DFT results

Crystal & Case & Theory & Remark & Result \\
\hline
Si-doped AlAs (F-43m, 6.8×10²⁰ cm⁻³, 3.12% of As sites substituted) & periodically doped with neutral impurities, r2SCAN cell parameters from before doping, excluding SOC & TASK on r²SCAN geometries & not checked against measurements; the mass is rough, as the band is strongly mixed & doped-to-undoped band velocity ratio at the Fermi surface, corrected for supercell band folding 0.99 \\
SiGe (F-43m) with Be on 6.25% of the Si sites (1.5×10²¹ cm⁻³) & ordered alloy, periodic array of neutral dopants, at the undoped r2SCAN lattice, no spin-orbit coupling & HSE06 on r²SCAN geometries & not checked against measurements & doped-to-undoped band velocity ratio at the Fermi surface, corrected for supercell band folding 1.01; spectral weight retained by the unfolded band at EF 81 %; Be character of the band at the Fermi surface 3.4 %; band weight on replaced host atom (undoped, at FS) 2.6 % \\
silicon-doped TiO2 in the anatase (I41/amd) structure (Si on 1.56% of Ti sites, 4.6×10²⁰ Si atoms per cm³) & periodically doped with neutral impurities, r2SCAN cell parameters from before doping, excluding SOC & r²SCAN & not checked against measurements & CB velocity ratio (doped/undoped, corrected for zone folding, at the EF expected for 1 e⁻ per dopant) 0.98; spectral weight of the unfolded conduction band at the level corresponding to one electron per dopant 98 %; projection of the conduction band onto Si atoms at the Fermi energy for one electron per dopant atom 0.0 %; percentage contribution of the replaced atom to the undoped conduction band, at the level it would fill to if each dopant gave one electron 1.5 % \\
MgZnO2 (Pmc2₁) with Ge replacing 3.12% of the Zn atoms, a dopant density of 6.6×10²⁰ cm⁻³ & ordered alloy, periodic neutral dopants, undoped r2SCAN lattice, site symmetry m, no SOC & r²SCAN & not checked against measurements; another form is close in energy, and other methods may prefer it & CB velocity ratio (doped/undoped, corrected for zone folding, at the EF expected for 1 e⁻ per dopant) 0.94; spectral weight of the unfolded conduction band at the level corresponding to one electron per dopant 87 %; projection of the conduction band onto Ge atoms at the Fermi energy for one electron per dopant atom 2.2 %; percentage contribution of the replaced atom to the undoped conduction band, at the level it would fill to if each dopant gave one electron 1.0 % \\